DFT results

formula  symmetry  case  method  remark  result  experiment
HfWO4  P21  -  PBEsol  -  a 5.028 Å; unit-cell parameter b 4.998 Å; c-axis length 5.260 Å; mass density 10.97 g/cc; mean nearest-neighbour (NN) spacing 2.047 Å; interaxial angle β in the conventional cell 102.4 degrees  -
FeAlP2S6  -  atomically thin sheet  RPBE  doubtful: it includes the strain energy of another functional's geometry  enthalpy of formation -0.32 eV per atom  -
W2SSeTe2  #156  neutral W-site vacancy (next to 3 S and 3 Te), supercell size: 24 atoms, reference: pure elements  LDA  doubtful: it includes the strain energy of another functional's geometry  defect formation enthalpy ΔHf 3.48 eV  -
Ti3NbC4  #166  P replacing C (next to 3 Nb and 3 Ti), x_P = 25%  r2SCAN  -  density of states within about 0.4 eV of the Fermi energy 0.323 states/eV per atom  -
lead metagermanate  #12  -  PBEsol  -  a 13.51 Å; unit-cell parameter b 3.041 Å; c-axis length 7.412 Å; mass density 7.904 g/cc; mean nearest-neighbour (NN) spacing 1.940 Å; interaxial angle β in the conventional cell 115.3 degrees  PbGeO3 (phase not stated): density = 6.54 g/cm³ (single crystal)
NiCoSi4  #123  Fe replacing Co, on 1 of 4 sublattice sites  MACE-MPA-0 (machine-learned potential)  -  substitution energy 0.57 eV  -
Sn2HfGeO8  #6  neutral O-site vacancy (site 2 of 8), supercell of 24 atoms  HSE06@PBE  doubtful  computed maximum bandgap in the neighbourhood of the Fermi energy 1.575 eV  -
PbSiGe2(11-20)  #160  6.2 Å thin film  PBE  -  density of states within about 0.2 eV of the Fermi energy 0.546 states/eV per atom  -
2H-WSSe  -  atomically thin sheet, 2 monolayers  rev-vdW-DF2  doubtful  ionization potential 4.43 eV  -
AgYMg  #189  -  optB88-vdW  doubtful: it includes the strain energy of another functional's geometry  enthalpy of formation -0.32 eV per atom  -
IrCoW2Mo4  #6  -  PBE  -  enthalpy of formation 0.01 eV per atom  -
Sn6V5NbY  #35  -  r2SCAN  -  density of states within about 0.4 eV of the Fermi energy 0.554 states/eV per atom; formation energy referenced to the P6/mmm phases of YNb6Sn6 and YV6Sn6 10.46 meV/atom  -
Ba2SnO4  -  (001) film, about 13 Å thick, with Pb for the outermost Ba  PBEsol  -  computed bandgap energy 2.44 eV  -
MgZn3O4  Amm2  -  PBEsol  doubtful  εs 8.3  -
alpha-dititanium trioxide(0001)  -  9.3 Å thin film  r2SCAN  -  vacuum work function 3.41 eV  Ti2O3 (R-3c): work function = 3.9 eV (single crystal, (10-12) face, UHV cleaved)
Ga4YLi  #187  Hf replacing Y, x_Hf = 25%  r2SCAN  -  a 4.282 Å; c-axis length 6.811 Å; average nearest-neighbor distance at the 14-coordinate dopant site 3.093 Å; change in average atomic volume -1.811 %  -
MnPSe3  C2/m  sheet, 2 layers  rev-vdW-DF2  -  mean nearest-neighbour (NN) spacing 2.322 Å; z_max − z_min of the atomic positions 10.02 Å; mean interlayer spacing ⟨d⟩ 6.648 Å  -
Re3Ni  -  (0001) film, about 9 Å thick, with Pt for the outermost Ni  PW91  -  vacuum work function 5.09 eV  -
RuIrO4  Cmmm  (010) surface, 9.5 Å film  r2SCAN  -  surface energy 1.59 J m⁻²  -
ordered Ga0.75Al0.25As  #115  neutral Ga-site vacancy (site 1 of 2), referenced to the elemental phases, 32 atoms per supercell, biaxial ε∥ = +1% in (001)  LDA  doubtful: it includes the strain energy of another functional's geometry  defect formation enthalpy ΔHf 3.45 eV  -
Zr2S2SeTe  #156  neutral Se antisite on the Te site, supercell size: 24 atoms, reference: pure elements  PBEsol  doubtful: it includes the strain energy of another functional's geometry  defect formation enthalpy ΔHf -0.80 eV  -
metallic silver  -  (111)-oriented slab, thickness of about 9 Å, with substitution of the outermost Ag by Cu  PBE  -  vacuum work function 4.59 eV  -
boron nitride  #42  C replacing N, +0.75% biaxial strain in the (010) plane, 1/12 doping  HSE06@PBE  -  computed maximum bandgap in the neighbourhood of the Fermi energy 2.010 eV; computed occupied-unoccupied gap 1.405 eV; net spin magnetic moment per cell 1 μB; maximum local spin moment 0.180 μB  undoped BN (hexagonal, P63/mmc): band gap = 5.8 eV (direct)
2H-aluminum monophosphide(10-10)  -  6.7 Å thin film  HSE06  -  computed bandgap energy 2.60 eV  bulk AlP (F-43m): band gap = 2.4 eV (300 K)